rVV10 gives Zr2HfNbSe8 (space group C2/m) (remark: without LO-TO splitting) a highest-frequency Γ mode without LO–TO splitting of 245 1/cm.
DFT-HSE06 predicts that C15 TaV2 (space group Fd-3m) (-3% uniaxial strain along [110], other dimensions held) has a minimum optical phonon frequency ω_min at the Γ point (imaginary modes negative) of 123.8 1/cm.